Crystal, Space group, Case, Method, Remark, Unoccupied surface-state depth (Ec − Ess) [eV], Scalar surface stress ½ Tr f (positive if tensile) [N/m]
NiSb2F8, C2/c, "(001)-oriented surface, top layer F, then F", r²SCAN+U, -, 0.76, 0.0
Cs2KTbCl6, Fm-3m, "(100) surface, ending in half a plane of Cs over Cl", r²SCAN+rVV10, 4f levels left out, 0.18, -0.1
AgAs3O8, C2/m, "(110) surface, ending in half a plane of AgAs over 2 O", r2SCAN, -, 0.82, 0.0
SrZnNiP2O8, P-1, "(010)-oriented surface, top layer Zn, then O, O, O, P and O", r²SCAN+U, -, 0.70, 0.8
ZnSiSb2, I-42d, "(110) surface, ending in ZnSiSb2 over ZnSiSb2", r²SCAN+rVV10, -, 0.73, 0.7
Na14Mn2O9, P-3, "(2-1-11) surface, ending in Na over Na and Na3Mn", r²SCAN+U, -, 0.19, 0.9
Fe2P2O7, P-1, "(001)-oriented surface, top layer 2 O, then Fe", r²SCAN+U, -, 0.33, 1.7
Bi2S3O12, C2/c, "(001)-oriented surface, top layer Bi, then O", r2SCAN, -, 0.28, -0.5
rock-salt MnTe, Fm-3m, "(100)-oriented surface, top layer MnTe, then MnTe", r²SCAN+rVV10, -, 0.26, 1.4
ZnTa2O6, P42/mnm, "(110) surface, ending in 2 O over O", r2SCAN, -, 0.26, 0.5
CuLa3O6, P2/m, "(012)-oriented surface, top layer O, then O and LaO", r2SCAN, -, 0.44, 0.9
IrP3O9, P-1, "(001)-oriented surface, top layer a half-occupied layer of Ir, then O", r2SCAN, -, 2.62, -0.3